Task: estimate the r2SCAN+rVV10 result for RbMgRhCl6 (P312, trigonal).
Answer: EFG V_zz (Rb) -4.43 ×10²¹ V/m², asymmetry parameter of the electric field gradient at Rb 0.00, magnitude of C_Q(Rb) 14.3 MHz, highest zero-field quadrupole resonance frequency of the Rb nuclei 7.15 MHz, EFG V_zz (Mg) 0.30 ×10²¹ V/m² and asymmetry parameter of the electric field gradient at Mg 0.00

Q: What does r2SCAN+rVV10 shifted to the HSE06 gap give for Fr2NaLaCl6 (Fm-3m)?
A: The direct absorption onset at α = 10 μm⁻¹ is 6.68 eV, the absorption coefficient at 589 nm from direct transitions is 0.00 per μm and the ideal solar cell efficiency for a 0.5 μm thick absorber with direct absorption only is 0.0 %.

Q: What does r2SCAN give for Pt3InSb2 (Cmcm, orthorhombic)?
A: The Pt–Sb nearest-neighbor distance is 2.73 angstrom and the Pt–In nearest-neighbor distance is 2.79 angstrom.

Q: What does r2SCAN give for Ir6Ga5Al (Immm, orthorhombic)?
A: The D(E_F) is 0.27 per eV per atom.